DFT results

We ran r2SCAN meta-GGA on the Ag₂Al₂TeSe₃(111̄) surface in #5 and found that its surface energy σ is 0.4 J/m^2. When the Cu₈Ga₇BO₁₆(111) surface in #1 is calculated with r2SCAN meta-GGA (remark: may be polar), the surface energy σ is 0.7 J/m^2. We ran r2SCAN+rVV10 on the Cs₅P₂I₂(100) surface in #64 and found that its surface energy σ is 0.2 J/m^2. When the BaPtTeO₆(101̄2) surface in #149 is calculated with r2SCAN meta-GGA (remark: may be polar), the surface energy σ is 1.1 J/m^2. When the Ag₂PbTeS₂(130) surface in #44 is calculated with r2SCAN+rVV10, the surface energy σ is 0.4 J/m^2. We ran r2SCAN meta-GGA on the Cs₁₆OF₁₅(101̄1) surface in #166 and found that its surface energy σ is 0.2 J/m^2. We ran r2SCAN meta-GGA on the HgZn₃Te₄(102) surface in #121 and found that its surface energy σ is 0.3 J/m^2. We ran r2SCAN meta-GGA on the ScB₃O₆(111̄) surface in #5 and found that its surface energy σ is 0.8 J/m^2. We ran r2SCAN+D4 on the PtC₈S₄F₁₂(122̄) surface in #14 and found that its surface energy σ is 0.1 J/m^2. When the (001) surface of Hf2ZrO in Cc is calculated with r2SCAN meta-GGA, the surface energy σ is 2.0 J/m^2. When the (20-1) surface of Cd2InBi5 in Cm is calculated with r2SCAN+rVV10, the surface energy σ is 0.5 J/m^2. When the Ti₄AlCO₂(101̄1) surface in #194 is calculated with r2SCAN meta-GGA, the surface energy σ is 1.9 J/m^2.